First-principles data

compound; space group; system; functional; remark; surface energy σ [J/m2]
Ag4Al3; R-3m; (11-20) surface plane, 4.3 Å film; DFT (PBEsol); -; 1.2
Cr2Co; I4/mmm; (110) surface, 8.5 Å film; hybrid DFT (HSE06); doubtful: it includes the strain energy of another functional's geometry; 3.6
Ti3WRu2; P4/mmm; (1 1 0) surface plane, 6.5 Å film; r2SCAN+SOC; doubtful: it includes the strain energy of another functional's geometry; 2.9
Nb5Pd4Au; P4/mmm; (1 0 1) surface plane, 11.1 Å film; PET-OMAD-S (machine-learned potential); -; 2.3
Fe5AlSi4; P4/mmm; (1 0 1) surface plane, 8.1 Å film; PET-OMat-S (machine-learned potential); -; 2.7
ZnNbF6; P312; (11-20) surface plane, 12.5 Å film; DFT (r2SCAN); -; 0.8
Mg4In4Sn; I4/mmm; (0 0 1) surface plane, 4.4 Å film; MACE-MPA-0 (machine-learned potential); -; 0.5
Y2ScGaN4; C2/m; (0 1 0) surface plane, 4.9 Å film; r2SCAN+D3(BJ); -; 2.9